Computed values

Compound, Space group, Theory, Result
Ba2CoPtN, P4/mmm, DFT-r2SCAN, Ba-5d N(EF) per eV per Ba atom 0.10; Co-3d N(EF) per eV per Co atom 0.28; Pt-5d N(EF) per eV per Pt atom 0.30; N-2p N(EF) per eV per N atom 0.002
CaZnGa2Al, I-4m2, DFT-r2SCAN, Ca-3d N(EF) per eV per Ca atom 0.21; Zn-3d N(EF) per eV per Zn atom 0.009; Ga-4s N(EF) per eV per Ga atom 0.013; Ga-4p N(EF) per eV per Ga atom 0.22; Al-3p N(EF) per eV per Al atom 0.098
Hf2Pd4ZnAl, P-3m1, DFT-r2SCAN, Hf-5d N(EF) per eV per Hf atom 0.97; Pd-4d N(EF) per eV per Pd atom 0.15; Zn-3d N(EF) per eV per Zn atom 0.011; Al-3p N(EF) per eV per Al atom 0.75
ScFe₆Al₆, #71, DFT-r2SCAN, Sc-3d N(EF) per eV per Sc atom 0.49; Fe-3d N(EF) per eV per Fe atom 0.56; Al-3p N(EF) per eV per Al atom 0.22
ordered ScMg₁.₅Zn₁.₅, #6, DFT-r2SCAN, Sc-3d N(EF) per eV per Sc atom 1.02; Zn-3d N(EF) per eV per Zn atom 0.008
La2Ag5Cl12, P-1, r²SCAN+rVV10, Ag-4d N(EF) per eV per Ag atom 0.40; La-5d N(EF) per eV per La atom 0.008; La-4f N(EF) per eV per La atom 0.006; Cl-3p N(EF) per eV per Cl atom 0.21
YCu₄In₆, #121, DFT-r2SCAN, Y-4d N(EF) per eV per Y atom 0.58; Cu-3d N(EF) per eV per Cu atom 0.070; In-5s N(EF) per eV per In atom 0.099; In-5p N(EF) per eV per In atom 0.22
TaCo₄Pd, #216, DFT-r2SCAN, Ta-5d N(EF) per eV per Ta atom 0.76; Co-3d N(EF) per eV per Co atom 1.18; Pd-4d N(EF) per eV per Pd atom 0.38
Sc₂MgAg, #123, DFT-r2SCAN, Sc-3d N(EF) per eV per Sc atom 1.22; Ag-4d N(EF) per eV per Ag atom 0.069
Pd₁₅Zn₄Bi, #123, DFT-r2SCAN, Pd-4d N(EF) per eV per Pd atom 0.92; Zn-3d N(EF) per eV per Zn atom 0.013; Bi-6s N(EF) per eV per Bi atom 0.038; Bi-6p N(EF) per eV per Bi atom 0.28
Mo₂Cu₃Ga₈, #220, DFT-r2SCAN, Mo-4d N(EF) per eV per Mo atom 0.51; Cu-3d N(EF) per eV per Cu atom 0.067; Ga-4s N(EF) per eV per Ga atom 0.016; Ga-4p N(EF) per eV per Ga atom 0.24
VMn11Ga2Al2, R-3m, DFT-r2SCAN, V-3d N(EF) per eV per V atom 0.48; Mn-3d N(EF) per eV per Mn atom 0.61; Ga-4s N(EF) per eV per Ga atom 0.033; Ga-4p N(EF) per eV per Ga atom 0.30; Al-3p N(EF) per eV per Al atom 0.32